- vacuum-separated ZrO2 (001) slab containing 6 cation planes and constructed from the non-centrosymmetric orthorhombic structure (space group Pca2_1), P along c, 1×2 supercell, 2 × (OH⁻ on the P+ face, H⁺ on the P− face), 1 Hf_Zr per 53 Å² cell, dopants in the central layers: one-shot HSE06 on r2SCAN+rVV10 orbitals and geometries (remark: not checked against measurements; sensitive to the arrangement of H; the k-mesh can miss a band edge) surface ionization energy at the positive end of the polarization 7.56 eV, ionisation energy I of the surface with negative bound charge 6.63 eV, EA of the positively polarized surface 2.22 eV, E_vac − E_CBM at the negative polar face 1.29 eV, calculated energy gap (counting any surface states) 5.3 eV
- polar o-HfO2 (011) (bulk Pmn2_1, free-standing slab, 5 cation layers), indexed on a 3.4 × 5.1 × 3.8 Å cell, at -3% biaxial strain, bare, faces named by its polarization as cut: one-shot HSE06 on r2SCAN+rVV10 orbitals and geometries (remark: not checked against measurements; the film left that phase as it relaxed, and what it became depends on the search; the k-mesh can miss a band edge) surface ionization energy at the positive end of the polarization 7.99 eV, ionisation energy I of the surface with negative bound charge 7.99 eV, EA of the positively polarized surface 2.25 eV, E_vac − E_CBM at the negative polar face 2.25 eV, calculated energy gap (counting any surface states) 5.7 eV